- monoclinic Ga3Al2As4Sb (space group #8): HSE06 hybrid DFT electron band mass 0.08 m_0
- orthorhombic CaInCl3 (space group #63), on the lattice of CaInBr3: DFT (PBEsol) mean electronic dielectric constant ε∞ 3.382, long-wavelength index of refraction (isotropic average) 1.839